Compound & Space group & Case & Method & Remark & Result \\
\hline
Sc₄InC₂S & P6̄m2 & neutral sulfur-on-indium antisite, 32-atom supercell, elemental reference states & vdW-DF-C09 & doubtful: it includes the strain energy of another functional's geometry & energy of formation -1.54 eV \\
copper monoxide (CuO) & P4₂/mmc & niobium replacing copper, 1 of 16 replaced & r2SCAN & doubtful: a missing or small moment may come from starting with too little spin, or none & density of states within about 0.4 eV of the Fermi energy 0.594 states/eV per atom \\
RbNbCl6 & R-3m & Se substituting for Cl, 1 in 24 & r2SCAN & doubtful: it includes the strain energy of another functional's geometry & energy of substitution 2.50 eV \\
Ga₃Al₃P₂As₄ & Pmm2 & silicon replacing arsenic (next to 1 Al and 3 Ga), Si doping level: 6.25% & PBEsol & - & calculated largest spacing between adjacent energy levels near the Fermi level 1.047 eV; calculated HOMO-LUMO gap 0.000 eV \\
dialuminum triselenide (Al₂Se₃) & P3m1 & nanosheet, 1 ML & r²SCAN+D3(BJ) & doubtful & CBM depth below vacuum 5.02 eV \\
MgMnGe(100) surface & P4/nmm & t_film = 9.6 Å & r2SCAN & doubtful & work function φ 4.14 eV \\
CaRhBi & Pnma & (010) surface, 4.7 Å film & PBEsol & - & calculated energy gap 0.00 eV \\
Al₃GaTeSeS₂ & Cm & - & rev-vdW-DF2 & doubtful & hole effective mass m_h* harmonically averaged over directions 0.292 m₀ \\